DFT results

When Cs6TeSO8F2 (space group F-43m) is calculated with HSE06 (remark: doubtful), the directional harmonic mean hole mass ⟨1/m_h*⟩⁻¹ is 4.253 m0.
We ran r²SCAN+D3(BJ) on C32H22CuN8O4S4 (space group P1, #1) (remark: doubtful) and found that its directional harmonic mean hole mass ⟨1/m_h*⟩⁻¹ is 3.926 m0.
We ran MGGAC on Cs2CaZn2S4 (space group C2/m) (remark: doubtful) and found that its directional harmonic mean hole mass ⟨1/m_h*⟩⁻¹ is 1.007 m0.
When MgPb5Se6 (space group C2/m, #12) is calculated with EV93 (remark: doubtful), the directional harmonic mean hole mass ⟨1/m_h*⟩⁻¹ is 0.360 m0.
We ran PBEsol on SnSi4O9 (space group C2, #5) (at p = 3 GPa) and found that its directional harmonic mean hole mass ⟨1/m_h*⟩⁻¹ is 2.647 m0.
When SnS2 (stannic sulfide) (space group R-3m, #166) (at p = 3 GPa) is calculated with rev-vdW-DF2, the directional harmonic mean hole mass ⟨1/m_h*⟩⁻¹ is 0.638 m0.
We ran PBEsol on Hg2Sn4S3Te3 (space group Pm, #6) (at p = 1 GPa) and found that its directional harmonic mean hole mass ⟨1/m_h*⟩⁻¹ is 0.354 m0.
We ran SCAN on half-Heusler CoTiAs (space group F-43m, #216) (remark: doubtful) and found that its directional harmonic mean hole mass ⟨1/m_h*⟩⁻¹ is 0.654 m0.
When Ba2AgLiTe2F2 (space group P-4m2, #115) is calculated with LMBJ, the directional harmonic mean hole mass ⟨1/m_h*⟩⁻¹ is 0.690 m0.
When PbSrCu2Lu2S6 (space group Amm2, #38) (uniaxially strained by +1.5% along [100], zero transverse strain) is calculated with PBEsol, the directional harmonic mean hole mass ⟨1/m_h*⟩⁻¹ is 1.256 m0, the E_strained − E_unstrained is 1.694 meV per atom and the uniaxial stress (tension positive) is 1.752 GPa.
We ran rev-vdW-DF2 on MgSc2S4 (magnesium scandium sulfide) (space group R-3m, #166) (remark: doubtful) and found that its directional harmonic mean hole mass ⟨1/m_h*⟩⁻¹ is 2.109 m0.
We ran HLE16 on ScNbO4 (scandium orthoniobate) (space group Cmmm, #65) (uniaxially strained by +1.6% along [100], zero transverse strain) and found that its directional harmonic mean hole mass ⟨1/m_h*⟩⁻¹ is 2.833 m0.
When Be2Cd2SeTe3 (space group P3m1, #156) is calculated with PBEsol, the directional harmonic mean hole mass ⟨1/m_h*⟩⁻¹ is 0.268 m0, the VRH shear modulus G is 20.10 GPa, the Hill Young's modulus E_H is 53.00 GPa, the C11 is 67.71 GPa and the C12 is 35.03 GPa.
When Pb2GeTe3 (space group Immm, #71) is calculated with PBEsol, the directional harmonic mean hole mass ⟨1/m_h*⟩⁻¹ is 0.327 m0.
When Sc4CdP4Se (space group R3m, #160) is calculated with r²SCAN, the directional harmonic mean hole mass ⟨1/m_h*⟩⁻¹ is 2.334 m0.
When GaIn2BNP3 (space group P1, #1) ((010) in-plane biaxial strain of -1%) is calculated with PBEsol (remark: doubtful: the gap is so narrow that the bands may be inverted), the directional harmonic mean hole mass ⟨1/m_h*⟩⁻¹ is 0.207 m0.
When NaGeSb (space group P63mc, #186) is calculated with r²SCAN (remark: doubtful: the gap is so narrow that the bands may be inverted), the directional harmonic mean hole mass ⟨1/m_h*⟩⁻¹ is 0.298 m0.
We ran mTASK on SrSnTeO6 (space group P312) and found that its directional harmonic mean hole mass ⟨1/m_h*⟩⁻¹ is 5.076 m0.
When H2CdF4 (space group C2/m) (at 7.5 GPa) is calculated with TASK (remark: doubtful), the directional harmonic mean hole mass ⟨1/m_h*⟩⁻¹ is 2.794 m0.
We ran r²SCAN on PtSnO4 (space group P2/m, #10) and found that its directional harmonic mean hole mass ⟨1/m_h*⟩⁻¹ is 1.639 m0, its VRH shear modulus G is 93.71 GPa, its Hill Young's modulus E_H is 244.8 GPa, its ν_VRH is 0.306 and its longitudinal sound velocity v_l (polycrystalline) is 6.088 km/s.
We ran r²SCAN on AuAlSe2 (space group R-3m) and found that its directional harmonic mean hole mass ⟨1/m_h*⟩⁻¹ is 0.507 m0, its VRH shear modulus G is 22.78 GPa, its Hill Young's modulus E_H is 61.59 GPa, its C11 is 94.93 GPa and its C12 is 30.89 GPa.
We ran PBEsol on GaCa2BaO4F (space group I4/mcm, #140) (remark: doubtful) and found that its directional harmonic mean hole mass ⟨1/m_h*⟩⁻¹ is 2.229 m0.
We ran rVV10 on hexaiodobenzene (periodobenzene) and found that its directional harmonic mean hole mass ⟨1/m_h*⟩⁻¹ is 1.343 m0.
When BiO2 (dibismuth tetroxide) (space group C2/c, #15) ((001) in-plane biaxial strain of +1%) is calculated with LDA (remark: doubtful), the directional harmonic mean hole mass ⟨1/m_h*⟩⁻¹ is 1.977 m0.
When As2S2Se (space group R-3m, #166) ((0001) in-plane biaxial strain of +1.5%) is calculated with r²SCAN, the directional harmonic mean hole mass ⟨1/m_h*⟩⁻¹ is 0.589 m0.
When Hg2Cd2MgTe5 (space group Imm2, #44) ((001) in-plane biaxial strain of +1.5%) is calculated with PBEsol (remark: doubtful: the gap is so narrow that the bands may be inverted), the directional harmonic mean hole mass ⟨1/m_h*⟩⁻¹ is 0.079 m0.
We ran LDA on ZrAg2MgSe4 (space group I-4, #82) ((001) in-plane biaxial strain of +3.6%) and found that its directional harmonic mean hole mass ⟨1/m_h*⟩⁻¹ is 1.035 m0.
When C6H8N2O2 (space group P21/c, #14) is calculated with LDA, the directional harmonic mean hole mass ⟨1/m_h*⟩⁻¹ is 2.775 m0.
When Ga2CoSr2O6 (space group C2/m, #12) is calculated with OFR2 (remark: doubtful), the directional harmonic mean hole mass ⟨1/m_h*⟩⁻¹ is 6.032 m0.
When C2F3N (space group Cmc21, #36) (at p = 3 GPa) is calculated with HSE06+D3 (remark: doubtful), the directional harmonic mean hole mass ⟨1/m_h*⟩⁻¹ is 5.310 m0.
We ran PBEsol+D3(BJ) on Sn2CdMgCs4 (space group Cm, #8) (remark: doubtful) and found that its directional harmonic mean hole mass ⟨1/m_h*⟩⁻¹ is 0.772 m0.
When Pb2Mg2SSe3 (space group P4mm) (at 1.5 GPa) is calculated with mTASK, the directional harmonic mean hole mass ⟨1/m_h*⟩⁻¹ is 0.266 m0.